First-principles data

crystal, symmetry, method, result
H6KNa5, "C2/m, no. 12", r2SCAN, electron effective mass 0.55 electron masses
InSe4Ta2, "Imm2, no. 44", r2SCAN+rVV10, states at the Fermi level 0.37 per eV per atom
Al4Y3Zn2, "C2/m, no. 12", r2SCAN, nearest neighbours (Zn–Al) 2.56 Å; nearest neighbours (Y–Al) 3.08 Å
Cs2RbPaSe4, P2/m, r2SCAN+rVV10, bulk modulus 26 GPa
AsCuO5Ru, "P-1, no. 2", r2SCAN, nearest neighbours (As–O) 1.68 Å; nearest neighbours (Cu–O) 1.89 Å; nearest neighbours (Ru–O) 1.92 Å
LuSAt, Pmmn, r2SCAN+rVV10, volume 33.5 Å³ per atom
Nb2O9Ra3V, "P-3m1, no. 164", r2SCAN+U, "sizes of spin moments (with spin-orbit coupling, V) 2.12 μB"
Ca2ZnSn2, C2/m, r2SCAN, elastic constant (C44) 30.5 GPa; elastic constant (C55) 33.9 GPa; elastic constant (C66) 26.0 GPa; elastic constant (C15) 4.2 GPa; elastic constant (C25) 5.3 GPa; elastic constant (C35) -3.4 GPa
Ir2PdRh3, "P4/mmm, no. 123", r2SCAN, absorption of a small sphere in water (400 to 700 nm) 6.9 μm²/μm³; absorption of a small sphere in water (700 to 1350 nm) 1.5 μm²/μm³
F5PbRu, "C2/c, no. 15", r2SCAN, nearest neighbours (Ru–F) 1.96 Å; nearest neighbours (Pb–F) 2.39 Å
Al8Fe4Np, "I4/mmm, no. 139", r2SCAN, "electrons per atom (filled shells, Np 6d) 3.1; band centre from the Fermi level (filled shells, Np 6d) -2.87 eV; electrons per atom (filled shells, Np 5f) 4.1; band centre from the Fermi level (filled shells, Np 5f) -0.90 eV; electrons per atom (filled shells, Fe 3d) 6.9; band centre from the Fermi level (filled shells, Fe 3d) -2.21 eV"
Hf2GeAs, R-3m, r2SCAN, mean Bader charge (Hf) 1.70 e; mean Bader charge (Ge) -1.74 e; mean Bader charge (As) -1.65 e